Computed values

Task: estimate the DFT-r2SCAN result for CoPd5P (P4/mmm).
Answer: G-modulus 64 GPa and elastic modulus (E) 172 GPa

Task: estimate the DFT-r2SCAN result for CrAl2 (I4/mmm).
Answer: G-modulus 90 GPa and elastic modulus (E) 218 GPa

Task: estimate the r²SCAN+rVV10 result for Tl4YAgTe4 (P21/m).
Answer: G-modulus 10.5 GPa and elastic modulus (E) 27.8 GPa

Q: What does r²SCAN+rVV10 give for Li2TeO4 (Cmmm)?
A: The G-modulus is 36.2 GPa and the elastic modulus (E) is 91.7 GPa.

Task: estimate the DFT-r2SCAN result for CeOs2 (Fd-3m).
Answer: G-modulus 24.1 GPa and elastic modulus (E) 70 GPa

Task: estimate the DFT-r2SCAN result for BaAl2NF5 (Immm).
Answer: G-modulus 54 GPa and elastic modulus (E) 138 GPa

Task: estimate the r²SCAN+U result for MgCrF6 (R-3).
Answer: G-modulus 36.2 GPa and elastic modulus (E) 76 GPa

Task: estimate the DFT-PBE result for MgIr2 (P63/mmc).
Answer: G-modulus 58.6 GPa and elastic modulus (E) 160 GPa

Q: What does DFT-r2SCAN give for LaAu2Sn (Fm-3m)?
A: The G-modulus is 15.2 GPa and the elastic modulus (E) is 43 GPa.

Q: What does DFT-PBE give for Hf2Pd2In (P4/mbm)?
A: The G-modulus is 52 GPa and the elastic modulus (E) is 139 GPa.

Task: estimate the r²SCAN+U result for delafossite CoPtO2.
Answer: G-modulus 119 GPa and elastic modulus (E) 311 GPa

Q: What does DFT-PBE give for GdNbN2 (P63/mmc)?
A: The G-modulus is 145.3 GPa and the elastic modulus (E) is 359 GPa.